PBEsol on HSE06 geometries predicts that a Si dangling bond (backed by three O) with added Cl (charge 0; 4.6 Å into the amorphous SiO2 from the interface; nearest its centre are Cl at 1.0 Å, Si at 1.0 Å and O at 2.1 Å) in a stack of SiO2 on Si(110) (remark: atoms' shifts narrowly missed their lab check; one small model of the interface) has an initial-state contribution to the defect-induced Si 2p binding-energy shift of an atom 1.0 Å from the defect's center of 0.65 eV, an initial-state contribution to the defect-induced O 1s binding-energy shift of an atom 2.1 Å from the defect's center of 0.02 eV, a defect-induced O 1s XPS binding energy shift in the initial-state approximation for the one atom of the lower-valued of 2 types located 2.2 Å from the center of the defect of 0.08 eV, a defect-induced ΔE_B(O 1s) (initial state, one atom 2.2 Å from the defect center, higher of 2 distinct values there) of 0.19 eV, an initial-state contribution to the defect-induced O 1s binding-energy shift of an atom 3.1 Å from the defect's center of -0.05 eV and an initial-state contribution to the defect-induced Si 2p binding-energy shift of an atom 3.1 Å from the defect's center of 0.06 eV.
PBEsol on HSE06 geometries predicts that the Hf_Zr-La_Zr complex in m-O2Zr (charge 0, spin 1/2, about C1 symmetry, nucleus: Zr with 7 O at 2.04 to 2.25 Å, 3.19 Å from the atom with the most spin) (remark: a lower, rearranged state exists; the isotropic part lacks core polarization) has an anisotropic component (A∥ − A_iso)/2 of the ⁹¹Zr hyperfine tensor of 0.09 MHz.
r²SCAN+rVV10 predicts that the band of the rock of CH3 bonded to N (mixed with the antisymmetric N-C stretch of CH3 bonded to N; the 2nd highest in wavenumber of 3 such; 8 modes per cell) at the reacting site after the step O-H* + Mo(NMe2)4 → O-Mo(NMe2)3* + HNMe2 on α-cristobalite SiO2(101) with 4.9 single silanols per nm² (1.6 nm² cell) (remark: not checked against measurements; the product may have lower forms) has an infrared band strength per cell for out-of-plane polarisation of 47 km/mol.
PBEsol ΔSCF on r²SCAN geometries predicts that a C atom (bonded to 6 Ti at 2.07 to 2.12 Å; 2.9 Å from the defect's centre; 2.0 Å into the electrode from the electrode's outer plane) at interstitial H (4.0 Å into the electrode from the electrode's outer plane) in a stack of amorphous HfO2 film with Ti3AlC(001) top and bottom electrodes (remark: atoms' shifts narrowly missed their lab check; one small model of the interface; the stack's own moments are left out) has a C 1s BE (vs. E_F, calibrated to one measured line) of 282.52 eV, a C 1s core-electron binding energy (CEBE) minus its mean inside the electrode without the defect of 0.07 eV, a C 1s ΔBE (initial-state part, ref. mean BE inside the electrode without the defect) of 0.08 eV and a screening term of ΔBE(C 1s) vs. avg. BE inside the electrode without the defect of -0.01 eV.
LAK on r²SCAN geometries predicts that a Ga atom (bonded to 4 O at 1.82 to 1.87 Å) (the lower in coupling of 2 such) in a-Ga-Zn-O (cation ratio Ga:Zn = 5:1) (sample 7, generated by quenching, no defect introduced) (remark: such values missed their lab check; a learned potential made the glass) has a ⁷¹Ga quadrupolar coupling constant C_Q of -10.8 MHz.
RPBE predicts that an isolated Zr adatom at the B-type step (triangular microfacet) on Pd(111) (remark: the same calculation in r2SCAN+rVV10 missed its lab check on metal adatoms; the adatom is metastable, as it's lower once it enters or rearranges the surface; the slab's magnetism may be an artefact) has an adatom adsorption energy at the lower step edge, referenced to the isolated atom (negative if bound) of -7.777 eV.
one-shot HSE06 on r²SCAN+rVV10 orbitals and geometries predicts that a freestanding (011)-oriented monoclinic Hf0.5Zr0.5O2 (P21/c) thin film with a thickness of 8 cation layers (38 Å² in-plane cell with alternate Hf and Zr layers, 1 O replaced by 1 × 2 Cl at each of the two surfaces) (remark: not checked against measurements) has a surface formation energy (mean of both faces, relative to the crystal and free HCl and H2O at 0 K) of 0.42 J/m², an energy measured from bulk monoclinic (P21/c) and reservoirs of free HCl and H2O at 0 K of 122.9 meV per cation, a ΔE per O → 2 Cl exchange vs. the bare slab (HCl in, H2O out, negative if favorable) of -2.646 eV and a ΔIP vs. bare film (bulk VBM reference, mean of both surfaces) of 2.44 eV.
r²SCAN+rVV10 gives the band of the N-H stretch of weakly hydrogen-bonded NH bonded to two Si (the higher in wavenumber of 2 such; one mode per cell) at the reacting site before the step N-HfCl3* + NH3 → N-HfCl2(NH2)* + HCl (earlier: HfCl4 binds at N-H and loses Cl as HCl) on β-Si3N4(0001) covered with NH2 (6.0 nm⁻²) and NH (6.0 nm⁻²) (cell covering 1.5 square nanometres) (remark: such values missed their lab check in r2SCAN+rVV10; rough for a hydrogen-bonded group) a Morse-estimated fundamental ν_01 of 3328 cm^-1.
r²SCAN with semicore states predicts that the 28 Zn atoms in amorphous InGaZnO_x (In/Ga/Zn molar ratio 2/1/2) (sample 7, generated by quenching, no defect introduced) (remark: such values missed their lab check; a learned potential made the glass) has a mean absolute C_Q(⁶⁷Zn) (all sites) of 19.2 MHz, a mean absolute ⁶⁷Zn quadrupolar coupling constant C_Q over the 23 sites coordinated by 4 O atoms of 20.2 MHz and a mean absolute ⁶⁷Zn quadrupolar coupling constant C_Q over the 5 sites coordinated by 5 O atoms of 14.7 MHz.
optB86b-vdW predicts that a bilayer of PtSSe (S-Pt-Se from the bottom) on PtSSe (Se-Pt-S from the bottom) in AcB CbA stacking (sites labeled bottom to top, uppercase for anions and lowercase for cations) (remark: not checked against measurements; sensitive to the choice of valence shells) has an interlayer spacing d (between the facing atomic planes) of 2.947 Å.
HISS gives Ga-on-Hf substitutional defect near the amorphous HfO2/amorphous InGa3Zn2O8 heterointerface (a-HfO2 side, 5.8 Å from interface 2, site with 7 O nearest neighbors) (remark: one site in one model; includes a wider rearrangement of the stack; involves a charge at which the stack's own anions bond to each other; the same calculation in HSE06 missed its lab check) an E_t − E_v (+1/-1), a-InGa3Zn2O8 of 1.59 eV.
RPBE on rescaled rev-vdW-DF2 geometries predicts that N at a subsurface interstitial site of the Al-terminated γ-phase TiAl(110) surface (indices of the four-atom cell, the most weakly bound atom of an adsorbed layer of 4.4 N atoms/nm² (3 per cell), with the others left on the surface, most stable site up to 2.15 Å deep) (remark: the same calculation in rev-vdW-DF2 missed its lab check on pure metals) has an energy difference ΔE with respect to N at the surface adsorption site of -0.77 eV.
HSE06 predicts that the Y_La-V_O complex in hexagonal La2O3 (P-3m1) (charge -1, spin 1/2, on the O site with 6 La at a mean 2.73 Å, about C1 symmetry, nucleus: La with 7 O at 2.36 to 2.84 Å, with the most spin) (remark: this charge is never the stable one; the defect's images may have set the spin's place; the isotropic part lacks core polarization) has a smallest-magnitude principal value of the HFC tensor A(¹³⁹La) of 0.76 MHz, a lanthanum-139 principal hyperfine constant A_2 (second largest in magnitude) of -12.0 MHz and an eigenvalue of the ¹³⁹La hyperfine interaction tensor with the largest absolute value of -14.3 MHz.
r2SCAN gives a Ga atom (bonded to 4 O; 3.09 Å from the defect) at interstitial H (charge +1; as a hydroxyl; nearest metals Zn at 2.4 Å, Zn at 2.5 Å, Zn at 2.7 Å, Zn at 2.8 Å and Ga at 3.1 Å) in amorphous InGaZnO_x (In/Ga/Zn molar ratio 3/1/2) (remark: not checked against measurements; a learned potential made the glass; without the cell's charged background, about 0.2 eV higher per unit of positive charge; with the core hole its sign may differ) an initial-state Ga 1s binding energy relative to the average for gallium in the defect-free film of 0.11 eV and a ΔE_B(Ga 1s, initial state) with respect to the same site in the defect-free cell of 0.09 eV.
LAK on r²SCAN geometries gives a Zn atom (bonded to 4 O; 3.72 Å from the defect) at an O vacancy holding one H (charge +1; as H on metal; the missing O was bonded to 2 Ga and 1 Zn; nearest metals Ga at 2.1 Å, Zn at 2.3 Å, Ga at 2.4 Å, Ga at 3.0 Å and Zn at 3.2 Å) in a-Ga-Zn-O (cation ratio Ga:Zn = 1:2) (remark: such values missed their lab check; a learned potential made the glass; includes a lasting rearrangement of the glass) a C_Q(⁶⁷Zn) of 33.0 MHz.
r²SCAN on HSE06 geometries predicts that Mn_Al in α-Al2O3 (R-3c) (charge 0, spin 2, about C1 symmetry, nucleus: O with 3 Al at 1.87 to 2.00 Å and 1 Mn at 1.88 Å, 1.88 Å from the atom with the most spin) (remark: the sign means little, as η is near 1) has a nuclear quadrupole coupling constant of ¹⁷O of 2.79 MHz.
HSE06 predicts that In_Al in rhombohedral perovskite AlLaO3 has a distance between In and its nearest neighbor O in the +1 charge state of 2.05 Å, an In displacement from the ideal lattice site, charge state +1 of 0.03 Å, a distance between In and its nearest neighbor O in the 0 charge state of 2.06 Å and an In displacement from the ideal lattice site, charge state 0 of 0.00 Å.
HSE06 ΔSCF predicts that a Si atom (bonded to 3 O at 1.62 to 1.65 Å and 1 Ga at 2.49 Å; 2.9 Å from the defect's centre; 1.7 Å into the amorphous SiO2 from the interface at the Ga face (0001) of GaN) at an O vacancy with added H (charge -1; 0.9 Å into the amorphous SiO2 from the interface at the Ga face (0001) of GaN) in a stack of SiO2 on polar-face GaN (remark: atoms' shifts narrowly missed their lab check; one small model of the interface; atoms move off their sites; the frozen core made Si's shifts 12% too large in test molecules) has a XPS binding-energy shift of Si 2p from the same atom's defect-free value of -1.36 eV.
r²SCAN on r²SCAN+rVV10 geometries gives the reaction Ca-O + HF → Ca-F + H-O of one molecule with one Ca-O bond in CaMgSi2O6 (amorphous) (arithmetic mean across 3 typical bonds) (remark: the same calculation in r2SCAN+rVV10 missed its lab check on reaction energies; a learned potential made the glass; the search is unsure in glasses with a metal; many such bonds gave no path; at some sites the attacked bond doesn't fully break; at some sites it includes a lasting rearrangement of the glass) an energy of reaction from the separated gas molecule and glass, negative when energetically favored of -0.02 eV.
PBEsol on HSE06 geometries gives Sc_Hf in polar orthorhombic HfO2 (Pca21) (charge 0, spin 1/2, about C1 symmetry, nucleus: O with 2 Hf at 2.02 to 2.11 Å and 1 Sc at 2.16 Å, 2.68 Å from the atom with the most spin) (remark: a lower, rearranged state exists; the electron may be partly the host's own; the sign means little, as η is near 1) a nuclear quadrupole coupling constant of ¹⁷O of -0.55 MHz.
HSE06 ΔSCF on r²SCAN geometries gives an In atom (with a share of the trapped electrons; neighbours O at 2.13, 2.20, 2.24, 2.25 and 2.36 Å; nearest metal Ga at 2.97 Å; 2.1 Å from the defect) at an O vacancy with one H 2.4 Å away (charge -1; as H on metal; the missing O was bonded to 3 In and 1 Ga; the metals nearest to the vacant site are Ga at 1.4 Å, In at 1.9 Å, In at 2.1 Å, In at 2.5 Å and Ga at 3.4 Å) in a-InGaZnO4 (remark: not checked against measurements; a learned potential made the glass; it may ionize in a larger cell; metals trap two of the electrons, and in HSE06 such forms are almost never as stable as charge +1; without the cell's charged background, about 0.2 eV higher per unit of positive charge) a XPS chemical shift ΔE_b of the In 3d level relative to its mean in the defect-free film of -0.53 eV.
r2SCAN gives MoB-type BW (remark: not checked against measurements) an open-sheet share of the Fermi surface area of 98 % and a closed hole pockets, proportion of FS area of 1 %.
harmonic transition-state theory on optB88-vdW//rev-vdW-DF2 gives the reaction CH2CNH* → CH2CN* + H* on Al/Cu-terminated η2-CuAl(001) (axes b < c < a) (remark: the same calculation in rev-vdW-DF2 missed its lab check on barriers) a decadic logarithm of the forward rate coefficient in s⁻¹ at 200 °C of -1.0, a decadic logarithm of the forward rate coefficient in s⁻¹ at 300 °C of 1.5, a decadic logarithm of the forward rate coefficient in s⁻¹ at 400 °C of 3.3, a log10 of the reverse rate constant in s⁻¹ at 300 °C, per site at unit coverages of 2.0 and a log10 of the reactive sticking coefficient at 300 °C of 0.0.
HISS predicts that H interstitial in amorphous In-Ti-O (In:Ti = 5:1) (sample #5, 155 atoms) (remark: a learned potential made the glass; the activation energy is too high, to judge by measurements on In-Ga-Zn oxides) has a percolation threshold energy for long-range hopping above the most stable site, charge state +1 of 1.37 eV.
HSE06 on r²SCAN geometries gives a Zn atom (bonded to 4 O; 3.37 Å from the defect) at an O vacancy (charge +2; the missing O was bonded to 4 Zn; nearest metals Zn at 1.5 Å, Zn at 1.9 Å, Zn at 2.8 Å, Zn at 2.9 Å and Zn at 3.0 Å) in a-In-Zn-O (cation ratio In:Zn = 1:3) (remark: such values missed their lab check; a learned potential made the glass; includes a lasting rearrangement of the glass) a C_Q(⁶⁷Zn) of 17.5 MHz.
rev-vdW-DF2 gives HMe-amd adsorbed on Ni/Si-terminated NiSi(010) (axes b < a < c) (HMe-amd: N,N'-dimethylacetamidine) a vibrational zero-point energy change accompanying adsorption of 0.06 eV, a total net Bader charge summed over the adsorbate atoms of -1.21 e, a ΔΦ_ads at an area of 1.16 nm² per adsorbate of -0.94 eV and a highest harmonic vibrational frequency of the adsorbate of 3189 cm^-1.
HSE06 predicts that a Si vacancy near the SiO2/Si0.5Ge0.5(001) interface (Si0.5Ge0.5 strained to Si) (Si0.5Ge0.5 side of interface 1, d = 4.9 Å, NN = 2 Ge + 2 Si) (remark: one site in one model; the defect moves or rebonds away from this site) has a net magnetic moment (spin only) in charge state -3 of 1 Bohr magnetons, a closest Si···Ge approach across the vacancy at charge state -3 of 2.43 Å and a Hirshfeld spin moment of the Ge atom carrying the most spin, charge state -3 of 0.20 Bohr magnetons.
r2SCAN predicts that substitutional F at the O site in a-InGaZnO with In:Ga:Zn = 4:1:1 (at an O site with original In–O bond lengths of 2.05, 2.18, 2.26 and 2.46 Å) (remark: a learned potential made the glass; not checked against measurements; one site in one model) has an energy of the oxygen vacancy filling reaction with half a molecule of F2 (defect charge +2 unfilled and +1 filled, Fermi level at the conduction band minimum, negative if favoured) of -3.37 eV.
LAK on r²SCAN geometries predicts that an O atom (bonded to 2 Ga and 2 Zn at 1.93 to 2.01 Å) in a-Ga-Zn-O (cation ratio Ga:Zn = 2:1) (sample 4, generated by quenching, no defect introduced) (remark: such values missed their lab check; a learned potential made the glass) has a ¹⁷O quadrupolar coupling constant C_Q of 2.64 MHz.
optB86b-vdW on r²SCAN geometries predicts that Zn on C's site in Mo2C (Pbcn) (remark: not checked against measurements) has a heat of solution of zinc (references: bulk Zn, diamond-phase carbon) of 4.84 eV.
LAK on r²SCAN geometries gives an O atom (bonded to 3 In and 1 Zn at 2.14 to 2.25 Å) in a-In-Zn-O (cation ratio In:Zn = 5:1) (sample 6, generated by quenching, no defect introduced) (remark: such values missed their lab check; a learned potential made the glass) a ¹⁷O quadrupolar coupling constant C_Q of 2.10 MHz.
B3LYP-D4/C-PCM predicts that the second transition state in the aqueous cleavage of the Si-N bond of Si(OSiH3)3-NHSiH3 (a cluster model of silicon oxynitride) by F⁻ with NH4⁺ (3 further explicit waters, etchant at 1 mol/L, its parts already together, associative path; at this point: H transfer) has a r(Si–N_leaving) of 1.859 Å and an imaginary frequency magnitude of 1084 cm^-1.